Computed values

[DFT-HSE06] amorphous HfO₂/amorphous InGaZnO₄ heterostructure, added F atom (bonded to 1 Ga at 1.88 Å and 1 In at 2.27 Å with an angle of 128°; 2.6 Å into the amorphous InGaZnO4 from the interface) at an O vacancy with added F (charge +1; 2.6 Å into the amorphous InGaZnO4 from the interface) in a stack (remark: one small model of the interface; includes a wider rearrangement of the stack): net charge on F from ground-state IAO population analysis = -0.48 e
[DFT-HSE06] HfO₂/SiO₂/Si(001), added F atom (bonded to 1 Si at 1.60 Å; 0.4 Å into the amorphous SiO2 from the Si/SiO2 interface at the channel's upper face) at a Si dangling bond (backed by two Si and one O) with added F (charge 0; 0.2 Å into the Si from the Si/SiO2 interface at the channel's upper face) in a stack (remark: one small model of the interface): net charge on F from ground-state IAO population analysis = -0.54 e
[DFT-HSE06] SiO2 on Si(001), added F atom (bonded to 1 Si at 1.59 Å; at the interface) at a Si dangling bond (backed by two Si and one O) with added F (charge 0; 0.7 Å into the Si from the interface) in a stack (remark: one small model of the interface): net charge on F from ground-state IAO population analysis = -0.54 e